First-principles data

## amorphous InGaZnO4 generated with a cooling rate of 3 K/ps, In atom (with a share of the trapped electrons; neighbours O at 2.09, 2.31, 2.35 and 2.45 Å; nearest metal Ga at 2.82 Å; 1.87 Å from the defect) at an O vacancy (charge 0; the missing O was bonded to 1 In and 2 Ga; nearest metals Ga at 1.7 Å, In at 1.9 Å, Ga at 2.4 Å, In at 3.3 Å and Ga at 3.4 Å)
r2SCAN results
remark: a learned potential made the glass
gain of s electrons in the atom's sphere (relative to the same atom without the defect): 0.15